First-principles data

* Cu₃MoO₃ (P2₁/m, monoclinic): r2SCAN meta-GGA net magnetic moment μ 0.00 μB/atom
* Al₂S₄Ti (P31m, trigonal): r²SCAN+rVV10 net magnetic moment μ 0.00 μB/atom
* ilmenite-type sodium bismuthate: r2SCAN meta-GGA net magnetic moment μ 0.00 μB/atom
* NiO₆SiY₂ (P1̄, triclinic): r²SCAN+U (remark: the magnetic order is undecided) net magnetic moment μ 0.20 μB/atom
* Be₃Co₄Rh₅ (P4/mmm, tetragonal): r2SCAN meta-GGA net magnetic moment μ 0.00 μB/atom
* KO₉RuSr₂Tc₂ (I4/mmm, tetragonal): HSE06 hybrid DFT net magnetic moment μ 0.00 μB/atom
* Ni3IrO5 (Pca21): r²SCAN+U net magnetic moment μ 0.00 μB/atom
* BMn₃Sb (Pm3̄m, cubic): r2SCAN meta-GGA net magnetic moment μ 2.13 μB/atom